First-principles data

At the HSE06 level, orthorhombic HCN shows a calculated minimum vertical gap between the valence and conduction bands of 8.70 eV. According to HSE06, K₂HfAs₆O₁₂ (space group P2₁/c, #14) has a calculated minimum vertical gap between the valence and conduction bands of 4.52 eV and a calculated E_gap with SO coupling of 4.49 eV. At the HSE06 level, NaBeH3 (space group Immm) shows a calculated minimum vertical gap between the valence and conduction bands of 4.84 eV, a D_calc of 1.06 g/cm³ and an energy relative to competing phases of 38 meV per atom. At the HSE06 level, Sr₄Al₆O₁₃ (space group I4̄3m, #217) shows a calculated minimum vertical gap between the valence and conduction bands of 4.97 eV. According to PBE0, CsWO2(AsO4) (space group Fddd) has a calculated minimum vertical gap between the valence and conduction bands of 5.61 eV and a D_calc of 5.32 g/cm³. At the HSE06 level, KLi3Se2 (space group C2/m) shows a calculated minimum vertical gap between the valence and conduction bands of 3.55 eV. At the HSE06 level, K₂ZnGeO₄ (space group I4̄, #82) shows a calculated minimum vertical gap between the valence and conduction bands of 4.71 eV. According to HSE06, LiBeI₃ (space group C2/m, #12) has a calculated minimum vertical gap between the valence and conduction bands of 5.12 eV. At the HSE06 level, Cs₂TlInCl₆ (space group P2₁/c, #14) shows a calculated minimum vertical gap between the valence and conduction bands of 4.09 eV. In experiments on CsInTe2 (I4/mcm), the band gap is 2.16 eV. At the HSE06 level, CsInTe₂ (space group I4/mcm, #140) shows a calculated minimum vertical gap between the valence and conduction bands of 2.42 eV and a calculated E_gap with SO coupling of 1.62 eV. According to HSE06, Na₇(HPO₄)₂(PO₄) (space group Pmn2₁, #31) has a calculated minimum vertical gap between the valence and conduction bands of 5.73 eV. According to HSE06, PtSiS (space group Pca2₁, #29) has a calculated minimum vertical gap between the valence and conduction bands of 2.41 eV and a D_calc of 8.79 g/cm³.